First-principles data

According to DFT (r2SCAN), In₂Si₂O₇ (indium pyrosilicate) (space group No. 227) (+2% equibiaxial strain in (001)) has an electron band mass of 0.29 m_0.

At the hybrid DFT (HSE06) level, KHS (potassium bisulfide) (space group No. 26) shows an electron band mass of 0.50 m_0.

At the DFT-PBEsol level, SrRbSb (space group No. 194) shows an electron band mass of 0.36 m_0.

According to r2SCAN+D3(BJ), Ga₂In₄Se₅S (space group No. 156) ([11̄00] axis strained uniaxially by -1.2%) has an electron band mass of 0.14 m_0.

According to DFT (r2SCAN), WPb₃O₆ (space group No. 225) (pressurized to 3 GPa) has an electron band mass of 0.39 m_0.

According to DFT (r2SCAN), AuKSe (space group No. 63) has an electron band mass of 0.41 m_0.

According to DFT (r2SCAN), BiAsO₄ (bismuth orthoarsenate) (space group No. 141) has an electron band mass of 1.28 m_0.

According to r2SCAN+rVV10, C4H5BrClN3 (space group P-1) (+4.5% biaxial strain in the (001) plane, other dimensions held) has an electron band mass of 3.55 m_0.

At the HSE06+D3(BJ) level, C₅H₅ClIAs (space group No. 11) shows an electron band mass of 1.65 m_0.

At the AK13 level, GaSF (space group No. 156) shows an electron band mass of 0.40 m_0.

According to MS0, SrPdBr6 (space group R-3) has an electron band mass of 1.89 m_0.

At the DFT-PBEsol level, tetragonal LaVO4 (space group I41/amd) shows an electron band mass of 1.19 m_0.

According to AM05, SnFeBe₄ (space group No. 216) has an electron band mass of 0.18 m_0.

At the vdW-DF-cx level, alpha-cristobalite-like CO2 (space group P41212) shows an electron band mass of 0.92 m_0.

According to DFT (r2SCAN), Pb3F4Br2 (space group P-3m1) has an electron band mass of 0.72 m_0.

At the DFT-PBEsol level, Nb₂La₂BaO₉ (space group No. 139) (ε = +1% along [100], all other strain components zero) shows an electron band mass of 0.42 m_0.